Crystal  Symmetry  Case  Functional  Result
Pt2Au  -  thin film exposing the (0001) face, ~14 Å slab cut parallel to {111} of the cubic parent structure, with Ni occupying the outermost Pt sites  PBEsol+DMFT  long-time d-shell moment in the paramagnet (maximum over sites) 0.878 μ_B; instantaneous d-shell moment (maximum over sites) 1.042 μ_B; quasiparticle mass enhancement factor m*/mb 9.514
SrPtPdO6  P312  (11-20) surface, 7.8 Å film  PBEsol+DMFT  long-time d-shell moment in the paramagnet (maximum over sites) 0.058 μ_B; instantaneous d-shell moment (maximum over sites) 1.167 μ_B; quasiparticle mass enhancement factor m*/mb 1.010
VRh3  Pm-3m, No. 221  iron replacing vanadium, 1-in-8 replacement  SevenNet-l3i5 (machine-learned potential)  ΔE_sub 1.3 eV
(001) Ta4NbC5 surface  I4/m, No. 87  film thickness 6.7 Å  r²SCAN  computed band gap Eg 0.0 eV